{"compound": "unimolecular decomposition CrCl₂⁻ → Cl + CrCl⁻ in vacuum", "method": "ωB97M-V//ωB97X-D3(BJ)", "remark": "not checked against measurements; a ground state's spin is unsure", "reaction energy for dissociation at 0 K [eV]": 5.30}
{"compound": "OH-covered 4H-SiC (0001) face (one OH per topmost silicon atom)", "system": "C atom (bonded to 3 H and C; one of 3 alike) of intact adsorbed AlEt3, surface coverage 1.02 nm⁻²", "method": "r2SCAN+rVV10", "remark": "an idealized termination", "bonded C–H distance [Å]": 1.09, "C-C bond distance [Å]": 1.54, "height above the topmost non-hydrogen atom of the adsorbate-free surface [Å]": 2.9}
{"compound": "clean silicon (001) surface with a 2×1 reconstruction", "system": "reaction P (adatom) + Si (top layer) → P (top layer) + Si (adatom) (an adatom's exchange into the top layer), 2.36 nm² surface cell", "method": "r2SCAN+rVV10", "remark": "a bare dimer is flat rather than buckled in some state; a structure isn't fully relaxed; its electronic state is in doubt", "zero-point correction to the activation barrier [eV]": -0.02}
{"compound": "ZrAl", "space_group": "Cmcm", "system": "0.2 at.% excess Zr", "method": "RPBE + transition-state theory with r2SCAN vibrations", "remark": "the same calculation in r2SCAN missed its lab check on diffusion in compounds; a lower path may exist", "Ea of the formula-unit net-transport diffusivity (not tracer) at 300 °C, ∥ a [eV]": 3.39, "base-10 logarithm of the formula-unit diffusion coefficient for net, non-tracer transport parallel to a, in cm²/s, at 100 °C": -46.6, "base-10 logarithm of the formula-unit diffusion coefficient for net, non-tracer transport parallel to a, in cm²/s, at 300 °C": -30.8, "base-10 logarithm of the formula-unit diffusion coefficient for net, non-tracer transport parallel to a, in cm²/s, at 400 °C": -26.4}